First-principles data

| Crystal | System | Method | Remark | Nuclear quadrupole coupling constant C_Q of ¹⁷O [MHz] |
|---|---|---|---|---|
| non-crystalline In–Ga–Zn oxide with [In]:[Ga]:[Zn] = 1:3:2 | O atom (bonded to 2 Ga and 1 Zn at 1.84 to 1.97 Å) (the lower in coupling of 2 such), non-defective cell, melt-quench realization 3 | LAK on r2SCAN geometries | such values missed their lab check; a learned potential made the glass | 4.13 |